First-principles data

formula	case	functional	remark	result
gas-phase reaction SiCl(CH3)3 + cyclo[NHSiH2NHSiH2] → Si(CH3)3(cyclo[NSiH2NHSiH2]) + HCl	second reactant: a molecular model of a silazane ring of two Si; surface modeled: silicon nitride	transition-state theory with Eckart tunneling on PW6B95-D3(BJ)//ωB97X-D3(BJ)	not checked against measurements; a structure keeps a stray imaginary mode	base-10 logarithm of the limiting high-pressure rate constant k_∞ in cm³ molecule⁻¹ s⁻¹ at 100 °C -30.6; base-10 logarithm of the limiting high-pressure rate constant k_∞ in cm³ molecule⁻¹ s⁻¹ at 200 °C -27.4; base-10 logarithm of the limiting high-pressure rate constant k_∞ in cm³ molecule⁻¹ s⁻¹ at 300 °C -25.3; base-10 logarithm of the limiting high-pressure rate constant k_∞ in cm³ molecule⁻¹ s⁻¹ at 400 °C -23.8
In-Ga-Zn oxide (amorphous, 3:1:1 metal atomic ratio)	In atom (bonded to 6 O at 2.04 to 2.40 Å), melt-quench model no. 3, without defects	HSE06 on r²SCAN geometries	such values missed their lab check, which had only other elements; a learned potential made the glass	quadrupole coupling constant C_Q of ¹¹⁵In 300 MHz
In-Ga-Zn oxide (amorphous, 3:1:2 metal atomic ratio)	In atom (neighbours O at 2.08, 2.11, 2.13, 2.21 and 2.22 Å; H at 2.08 Å; nearest metal Zn at 3.09 Å; 2.08 Å from the defect) at interstitial H (charge 0; as H on metal; nearest metals Zn at 1.9 Å, In at 2.1 Å, In at 2.4 Å, Zn at 2.8 Å and In at 3.3 Å)	LAK on r²SCAN geometries	a learned potential made the glass; the structure isn't a minimum in HSE06; this form is never the stable one in HSE06	atomic s spin population ρ_s in the PAW sphere -0.008 electrons; α minus β p-electron population in the atom's PAW sphere -0.008 electrons; d component of the site-projected spin magnetisation (PAW sphere) 0.008 electrons
reaction CH3C(C)CHC(CH)CH3* + O* → CH3C(C)CHC(C)CH3* + OH* on the Ru(0001) surface	-	rev-vdW-DF2	this method missed its lab check	activation barrier with respect to the separately adsorbed reactants 1.40 eV
cubic Y2O3	substitutional chlorine impurity at the oxygen site, net charge +1 e	r²SCAN	such values missed their lab check	oxygen 1s initial-state core-level shift (CLS) in binding energy with respect to the pristine crystal, for the one atom with the lower value among 2 inequivalent types 2.9 Å from the center of the defect 0.21 eV; initial-state O 1s core-level binding energy shift relative to the pristine crystal for an atom 2.9 Å from the defect center (higher value of 2 inequivalent site types at that distance) 0.29 eV; initial-state chemical shift of the O 1s binding energy with respect to the defect-free host, averaged over 2 atoms located 3.1 Å from the center of the defect 0.36 eV; oxygen 1s initial-state core-level shift (CLS) in binding energy with respect to the pristine crystal, for the one atom with the lower value among 2 inequivalent types 3.2 Å from the center of the defect 0.26 eV; initial-state O 1s core-level binding energy shift relative to the pristine crystal for an atom 3.2 Å from the defect center (higher value of 2 inequivalent site types at that distance) 0.38 eV; initial-state O 1s BE shift vs. pristine bulk (one atom, 3.3 Å from defect center) 0.25 eV
gaseous SnH3(OSiMe3)	name: trihydrido(trimethylsiloxo)tin	ωB97M-V//ωB97X-D3(BJ)	-	C 2p character of the orbital vacated on vertical ionization 41 %; O 2p character of the orbital vacated on vertical ionization 40 %; H 1s character of the orbital vacated on vertical ionization 9 %; √⟨r²⟩ of the orbital emptied upon vertical ionization 2.0 angstrom
the reaction iPr-amd* → CH3CH(CH2)NC(CH3)NCH(CH3)CH3* + H* on Co/Si-terminated CoSi(100)	iPr-amd: N,N'-diisopropylacetamidinate	harmonic transition-state theory on r²SCAN+rVV10//rev-vdW-DF2	the same calculation in rev-vdW-DF2 missed its lab check on barriers; the slab's lower magnetic state isn't used	log10 k_f(200 °C) in s⁻¹ 7.7; log10 k_f(300 °C) in s⁻¹ 8.4; log10 k_f(400 °C) in s⁻¹ 9.0; log₁₀(k_−1/s⁻¹), reverse step, per site with θ = 1 for each reacting adsorbate, T = 300 °C 7.8
Sc-doped tetragonal (P42/nmc) HfO2 with Sc on 6.25% of cation sites and compensating vacancies on 1.56% of O sites	-2% biaxial strain relative to the polar phase's (001) plane, lowest-energy orientation for this phase, one Hf30Sc2O63 SQS cell	HSE06 on r²SCAN+rVV10 geometries	not checked against measurements	computed band gap (counting any defect levels) 5.81 eV